formula & case & theory & remark & result \\
\hline
Si(111) with one H bonded to every outermost Si atom & etch step F2(g) → F (on a further H) + F (on a further Si), with the surface's Si-H parted, which frees HF (the first reaction of F2 near the Si-Si back bond of (*Si)SiF3; once the site has reacted with 2 HF), surface unit cell of 1.15 nm² & r²SCAN+rVV10 & not checked against measurements & ΔE from the separated reactants to the product -6.90 eV \\
CH$_{3}$NC* → CH$_{2}$NC* + H* on Cu(111) & - & optB88-vdW//rev-vdW-DF2 & not checked against measurements & reaction energy at infinite separation of the adsorbed species 0.85 eV \\
amorphous SiO$_{2}$ surface bearing 4.1 OH groups per nm² & reaction [C4H11O2Si]* + Mo(CO)6 → [C4H11O2Si]Mo(CO)5* + CO at a full inhibitor layer of butyltrihydroxysilane (bound by Si(nBu)(OH)3 + H* → SiC4H11O2* + H2O; 2.8 per nm²), 1.45 nm² surface unit cell & optB88-vdW//r²SCAN+rVV10 & not checked against measurements; one patch of a glass that a learned potential made; the separated products may be too high; the slab has a lower form & reaction energy including product desorption, relative to the separated reactants 0.22 eV \\
the reaction SiHCl3* → SiCl3* + H* on Si-terminated tetragonal MoSi2(112) & - & optB88-vdW//rev-vdW-DF2 & not checked against measurements & reaction energy at infinite separation of the adsorbed species -1.21 eV \\
transfer of the acetylacetonate ligand from adsorbed Al(acac)I to the Al/Ir-terminated IrAl(110) surface to give adsorbed AlI & acac: acetylacetonate & rev-vdW-DF2 & this method puts whole depositions too far uphill & reaction energy at infinite separation of the adsorbed species 0.90 eV \\
AlClI$_{2}$(ads) → AlClI(ads) + I(ads) on Al-terminated Al$_{3}$Ti(110) & - & RPBE//rev-vdW-DF2 & this method puts whole depositions too far uphill & reaction energy at infinite separation of the adsorbed species -0.08 eV \\
amorphous HfO$_{2}$ surface bearing 6.7 OH groups per nm² & reaction GaMe3 → GaMe2* + Me* (GaMe3 = trimethylgallium), 1.19 nm² surface unit cell & ωB97M-V//r²SCAN+rVV10 & not checked against measurements; one patch of a glass that a learned potential made & reaction energy from the separated reactants to the adsorbed products -0.87 eV \\
reaction cyclo[C(C(C)2)CHCHC(CH2)CHCH]* → cyclo[C(CC)CHCHC(CH2)CHCH]* + C* on Ru(0001) & - & rev-vdW-DF2 & not checked against measurements & reaction energy at infinite separation of the adsorbed species 0.01 eV \\
elementary step Ti(NH)Cl$_{3}$* → Ti(NH)Cl$_{2}$* + Cl* at the N/Ti-terminated (100) surface of TiN & - & optB88-vdW//rev-vdW-DF2 & this method puts whole depositions too far uphill & reaction energy at infinite separation of the adsorbed species 0.59 eV \\
bare W(110) & reaction RuO4 → RuO3* + O* (dissociative adsorption), 1.13 nm² cell & rev-vdW-DF2//r²SCAN+rVV10 & not checked against measurements; other bonds change too & ΔE$_{rxn}$ from the separated reactants to the product -8.70 eV \\
reaction CH* → C* + H* on Si-terminated C49-TiSi2(021) (axes a < c < b) & - & RPBE//rev-vdW-DF2 & not checked against measurements & reaction energy at infinite separation of the adsorbed species 0.30 eV \\
Si$_{0.5}$Ge$_{0.5}$(100)-(2×1), with one H on each dimer atom & etch step (*Si)GeH3 + H(g) → *Si• + GeH4(g) (H• breaking the last Ge-Si back bond, from the Ge side; once the site has reacted with 2 H2), 1.22 nm² cell, Ge site starting with 1.53, 1.53 and 1.54 Å bonds to H and one 2.39 Å bond to Si & RPBE//r²SCAN+rVV10 & not checked against measurements; one random arrangement of the alloy & reaction energy at infinite separation of both reactants and products -1.76 eV; reaction energy from the separated reactants to the adsorbed products, before desorption -1.59 eV; product desorption energy -0.17 eV \\
reaction Ni(CH3N(CH3)CHCH(CH3)O)(dmap)* → Ni(dmap)* + CH3N(CH3)CHCH(CH3)O* on Ni/Si-terminated NiSi(111) & dmap: 1-dimethylamino-2-propoxide & optB88-vdW//rev-vdW-DF2 & this method puts whole depositions too far uphill & reaction energy at infinite separation of the adsorbed species -1.71 eV \\
step in which adsorbed MoO$_{2}$Cl$_{2}$ and adsorbed Si react to give adsorbed MoO$_{2}$Cl and adsorbed SiCl on Mo(321) & - & RPBE//rev-vdW-DF2 & this method puts whole depositions too far uphill & reaction energy at infinite separation of the adsorbed species 0.52 eV \\
reaction Al(iPr-amd)Cl2* → Al(iPr-amd)Cl* + Cl* on Al-terminated θ-CuAl2(001) & iPr-amd: N,N'-diisopropylacetamidinate & optB88-vdW//rev-vdW-DF2 & this method puts whole depositions too far uphill & reaction energy at infinite separation of the adsorbed species -0.34 eV \\
amorphous Al$_{2}$O$_{3}$ surface bearing 7.2 OH groups per nm² & reaction Mo(CO)6 → Mo(CO)5* + CO at a full inhibitor layer of trichloro(propyl)silane (bound by Si(nPr)Cl3 + H* → SiC3H7Cl2* + HCl; 2.7 per nm²), 1.11 nm² surface unit cell & rev-vdW-DF2//r²SCAN+rVV10 & not checked against measurements; one patch of a glass that a learned potential made; the slab has a lower form & reaction energy from the separated reactants to the adsorbed products 2.60 eV; reaction energy including product desorption, relative to the separated reactants 2.75 eV \\